gas-phase dissociative ionization e⁻ + AlMe2(OiPr) → AlMe(OiPr)⁺ + CH3 + 2 e⁻; CCSD(T)//ωB97X-D3(BJ) (remark: not checked against measurements); thermochemical threshold Eth(0 K): 9.80 eV
gas-phase dissociative attachment (e + Hf(NCO)2 → NCO + Hf(NCO)⁻); r2SCAN-D4//ωB97X-D3(BJ) (remark: not checked against measurements); thermochemical threshold Eth(0 K): 4.71 eV
gas-phase dissociative ionization e⁻ + TeHEt → TeEt + H⁺ + 2 e⁻; ωB97M-V//ωB97X-D3(BJ) (remark: not checked against measurements); thermochemical threshold Eth(0 K): 16.13 eV
dissociative (e,2e) reaction of gas-phase GeCl3(NiPr2) leading to neutral GeCl2(NiPr2) and the Cl⁺ ion; B2GP-PLYP-D3(BJ)//ωB97X-D3(BJ) (remark: not checked against measurements); thermochemical threshold Eth(0 K): 16.65 eV